{"formula": "RuRhPtAl3", "sg": "No. 38", "case": "neutral aluminum vacancy (next to 6 Al, 2 Pt, 4 Rh and 2 Ru), 24-atom cell", "xc": "r²SCAN-L", "density of states within about 0.4 eV of the Fermi energy [states/eV per atom]": 0.235}